We ran DFT (PBEsol) on Na2AgCl3 (space group Immm, no. 71) and found that its cell volume per atom is 21.3 Å^3/atom. When CsPb2F5 (space group I4/mmm) (+0.8% uniaxial strain along [100]) is calculated with r2SCAN meta-GGA, the cell volume per atom is 19.4 Å^3/atom. We ran PET-OMAD-S (machine-learned potential) on Mg2SnS3O (space group Cm, no. 8) and found that its cell volume per atom is 21.2 Å^3/atom. We ran HSE06 hybrid DFT on Cd3HgSb4As4 (space group R3m, no. 160) and found that its cell volume per atom is 25.6 Å^3/atom.